DFT results

TiMo5 (C2/m); r²SCAN (remark: +1.26 eV and +1.23 eV on other faces); E_ads(H) − E_ads(N) (r2SCAN) 1.54 eV
Nb3Te4 (P63/m), (10-10) surface; r²SCAN; E_ads(H) − E_ads(N) (r2SCAN) 0.974 eV